DFT results

According to RPBE, a Si atom occupying an Al lattice site in tetragonal Ru2Al3 (I4/mmm) (Wyckoff position 4e (Al)) (remark: not checked against measurements) has a formation energy relative to that of Si's most stable site (extreme Ru-rich limit, where a native defect costs no energy) of 0.00 eV, a formation energy relative to that of Si's most stable site (extreme Al-rich limit, where a native defect costs no energy) of 0.00 eV and a formation energy relative to that of Si's most stable site (chemical potentials midway between their two extremes) of 0.00 eV.